Computed values

At the r2SCAN meta-GGA level, BiPd6Sb2 (P-62m) shows a width of hyperbolic range of 0.00 eV and a mean interband ε2 from 800 to 2500 nm of 27.
According to r²SCAN+rVV10 shifted to the HSE06 gap, CaRb2Cl3F (Immm) has a refractive index at long wavelengths of 1.57, an electronic permittivity of 2.47, a refractive index at 589 nm of 1.59, a birefringence at long wavelengths of 0.025, a birefringence at 589 nm of 0.027 and a Abbe number of 53.